{"compound": "cubic ordered Mg0.25Hg0.75Te", "space_group": "P-43m", "method": "revPBE0", "remark": "doubtful: it includes the strain energy of another functional's geometry", "energy of mixing from HgTe and MgTe in the F-43m structure [meV/atom]": 6.307}